A15 trimolybdenum silicide (Pm-3n, No. 223) by r²SCAN → volumetric mass density 9.00 g/cm^3, E_compound − E_competing phases -63 meV/atom, cohesion energy 5.72 eV atom⁻¹, DOS at the Fermi level 0.44 per eV per atom [expt.: density 8.8 g/cm³ (cubic)]
Fe4Ti3HfSb4 (I-42m, No. 121) by r²SCAN → volumetric mass density 7.81 g/cm^3, E_compound − E_competing phases 40 meV/atom, cohesion energy 4.45 eV atom⁻¹, DOS at the Fermi level 0.39 per eV per atom
Be2Ni3Zr (Cmmm, No. 65) by LDA → volumetric mass density 7.14 g/cm^3, E_compound − E_competing phases 39 meV/atom, DOS at the Fermi level 0.60 per eV per atom
HfPbCa2O6 (P2_1/m, No. 11) by PBEsol → volumetric mass density 7.16 g/cm^3, E_compound − E_competing phases 19 meV/atom